We ran HSE06 on r2SCAN geometries on tellurium-doped InSb (F-43m) with a dopant concentration of 9.0×10²⁰ atoms/cm³ (6.25% of the antimony replaced) (periodic array of neutral dopants, at the undoped r2SCAN+rVV10 lattice, no spin-orbit coupling) (remark: not checked against measurements; the sampled k-points may miss some valleys) and found that its Fermi level relative to the conduction band minimum is 1.146 eV.

When R3m-phase InGaZnO4 doped on the Zn site at Re/(Re + Zn) = 11.1 at.% (1.4×10²¹ Re atoms/cm³) (crystal with Ga and Zn in separate layers, periodic array of neutral dopants, at the undoped r2SCAN lattice, site symmetry 1, no spin-orbit coupling) is calculated with HSE06 on r2SCAN geometries (remark: not checked against measurements; another form is close in energy, and other methods may prefer it), the EF relative to the CB edge (undoped host, rigid bands, equal number of added electrons) is 1.329 eV and the Fermi-level density of states N(EF) for the same number of electrons in rigid host bands is 2e+21 per eV per cm³.

When In_Mg-doped MgZnO2 (Pmc21) at 12.5% site fraction, 2.6×10²¹ In/cm³ (ordered alloy, periodic array of neutral dopants, at the undoped r2SCAN lattice, no spin-orbit coupling) is calculated with DFT (r2SCAN) (remark: not checked against measurements), the electron Fermi energy (EF − Ec) with the donors replaced by host atoms and their electrons compensated by jellium is 1.576 eV.

When 2H-WSe2 (P63/mmc) with Br on 1% of the Se sites (3.2×10²⁰ cm⁻³) (bulk layered crystal, periodic array of neutral dopants, at the undoped r2SCAN+rVV10 lattice, no spin-orbit coupling) is calculated with r2SCAN on r2SCAN+rVV10 geometries (remark: not checked against measurements), the electron Fermi energy (EF − Ec) with the donors replaced by host atoms and their electrons compensated by jellium is 0.100 eV.

We ran LAK on r2SCAN geometries on R3m InGaZnO4 with Ta substituted for 4% of the Ga atoms (4.9×10²⁰ cm⁻³) (crystal with Ga and Zn in separate layers, periodic array of neutral dopants, at the undoped r2SCAN lattice, no spin-orbit coupling) (remark: not checked against measurements) and found that its electron Fermi energy (EF − Ec) with the donors replaced by host atoms and their electrons compensated by jellium is 1.109 eV.

When tin-doped GaSb (F-43m) with a dopant concentration of 2.7×10²⁰ atoms/cm³ (1.56% of the gallium replaced) (periodic array of neutral dopants, at the undoped r2SCAN+rVV10 lattice, no spin-orbit coupling) is calculated with TASK on r2SCAN geometries (remark: not checked against measurements; the sampled k-points may miss some valleys), the electron Fermi energy (EF − Ec) with the donors replaced by host atoms and their electrons compensated by jellium is 0.427 eV.

We ran DFT (r2SCAN) on chlorine-doped α-Ga2O3 (R-3c), 4.17% O-site substitution, 2.6×10²¹ cm⁻³ (periodic array of neutral dopants, at the undoped r2SCAN lattice, no spin-orbit coupling) (remark: not checked against measurements) and found that its Fermi level relative to the conduction band minimum is 1.761 eV.

When GaSb (F-43m) with Te on 1.56% of the Sb sites (2.7×10²⁰ cm⁻³) (periodic array of neutral dopants, at the undoped r2SCAN+rVV10 lattice, no spin-orbit coupling) is calculated with TASK on r2SCAN geometries (remark: not checked against measurements; the sampled k-points may miss some valleys), the Fermi level relative to the conduction band minimum is 0.452 eV.

When F-43m BP with [Ge_B] = 2.7×10²¹ cm⁻³ (6.25% of B sites) (periodic array of neutral dopants, at the undoped r2SCAN lattice, no spin-orbit coupling) is calculated with LAK on r2SCAN geometries (remark: not checked against measurements), the EF relative to the CB edge (undoped host, rigid bands, equal number of added electrons) is 0.460 eV and the Fermi-level density of states N(EF) for the same number of electrons in rigid host bands is 9.4e+21 per eV per cm³.

When InGaZnO4 (R3m) with W on 4% of the Zn sites (4.9×10²⁰ cm⁻³) (crystal with Ga and Zn in separate layers, periodic array of neutral dopants, at the undoped r2SCAN lattice, site symmetry 3m, no spin-orbit coupling) is calculated with LAK on r2SCAN geometries (remark: not checked against measurements), the electron Fermi energy (EF − Ec) with the donors replaced by host atoms and their electrons compensated by jellium is 1.109 eV.

We ran DFT (r2SCAN) on bromine-doped CdTe (F-43m) with a dopant concentration of 4.5×10²⁰ atoms/cm³ (3.12% of the tellurium replaced) (periodic array of neutral dopants, at the undoped r2SCAN+rVV10 lattice, no spin-orbit coupling) (remark: not checked against measurements; the sampled k-points may miss some valleys) and found that its electron Fermi energy (EF − Ec) with the donors replaced by host atoms and their electrons compensated by jellium is 1.006 eV.

When R3m-phase InGaZnO4 doped on the Zn site at Sc/(Sc + Zn) = 11.1 at.% (1.4×10²¹ Sc atoms/cm³) (crystal with Ga and Zn in separate layers, periodic array of neutral dopants, at the undoped r2SCAN lattice, no spin-orbit coupling) is calculated with TASK on r2SCAN geometries (remark: not checked against measurements), the electron Fermi energy (EF − Ec) with the donors replaced by host atoms and their electrons compensated by jellium is 1.262 eV.

We ran LAK on r2SCAN geometries on cubic ZnS (F-43m) with Al on 1.56% of the Zn sites (4.0×10²⁰ cm⁻³) (periodic array of neutral dopants, at the undoped r2SCAN lattice, no spin-orbit coupling) (remark: not checked against measurements) and found that its EF relative to the CB edge (undoped host, rigid bands, equal number of added electrons) is 0.680 eV and its Fermi-level density of states N(EF) for the same number of electrons in rigid host bands is 1.2e+21 per eV per cm³.

We ran LAK on r2SCAN geometries on P6_3mc InN with a substitutional Sn_In concentration of 4.5×10²⁰ cm⁻³ (1.39% of In sites) (periodic array of neutral dopants, at the undoped r2SCAN lattice, no spin-orbit coupling) (remark: not checked against measurements) and found that its electron Fermi energy (EF − Ec) with the donors replaced by host atoms and their electrons compensated by jellium is 1.181 eV.

We ran DFT (r2SCAN) on AlSb (F-43m) with Se on 6.25% of the Sb sites (1.1×10²¹ cm⁻³) (periodic array of neutral dopants, at the undoped r2SCAN+rVV10 lattice, no spin-orbit coupling) (remark: not checked against measurements) and found that its EF relative to the CB edge (undoped host, rigid bands, equal number of added electrons) is 0.271 eV and its Fermi-level density of states N(EF) for the same number of electrons in rigid host bands is 7.4e+21 per eV per cm³.

When hexagonal wurtzite-phase CdS, space group P6₃mc (No. 186), with Al on 6.25% of the Cd sites (1.2×10^21 cm^-3) (periodic array of neutral dopants, at the undoped r2SCAN+rVV10 lattice, no spin-orbit coupling) is calculated with HSE06 on r2SCAN geometries (remark: not checked against measurements), the EF relative to the CB edge (undoped host, rigid bands, equal number of added electrons) is 1.377 eV and the Fermi-level density of states N(EF) for the same number of electrons in rigid host bands is 2.2e+21 per eV per cm³.

We ran HSE06 on r2SCAN geometries on Hf-doped Zn2SnO4 (P4122), 6.25% Hf_Zn, 1.5×10²¹ cm⁻³ (periodic array of neutral dopants, site beside 6 O, at the undoped r2SCAN lattice, site symmetry 2, no spin-orbit coupling) (remark: not checked against measurements; another form is close in energy, and other methods may prefer it) and found that its electron Fermi energy (EF − Ec) with the donors replaced by host atoms and their electrons compensated by jellium is 2.069 eV.

When F-43m ZnTe with [Al_Zn] = 1.1×10²¹ cm⁻³ (6.25% of Zn sites) (periodic array of neutral dopants, at the undoped r2SCAN+rVV10 lattice, no spin-orbit coupling) is calculated with TASK on r2SCAN geometries (remark: not checked against measurements), the EF relative to the CB edge (undoped host, rigid bands, equal number of added electrons) is 0.592 eV and the Fermi-level density of states N(EF) for the same number of electrons in rigid host bands is 6.2e+21 per eV per cm³.

We ran DFT (r2SCAN) on tellurium-doped AlAs (F-43m) with a dopant concentration of 3.4×10²⁰ atoms/cm³ (1.56% of the arsenic replaced) (periodic array of neutral dopants, at the undoped r2SCAN lattice, no spin-orbit coupling) (remark: not checked against measurements) and found that its EF relative to the CB edge (undoped host, rigid bands, equal number of added electrons) is 0.218 eV and its Fermi-level density of states N(EF) for the same number of electrons in rigid host bands is 2.6e+21 per eV per cm³.

We ran TASK on r2SCAN geometries on InN (P63mc) at a doping level of 2.0×10²¹ cm⁻³ (6.25% substitution of N by Se) (periodic array of neutral dopants, at the undoped r2SCAN lattice, no spin-orbit coupling) (remark: not checked against measurements) and found that its Fermi level relative to the conduction band minimum is 2.013 eV.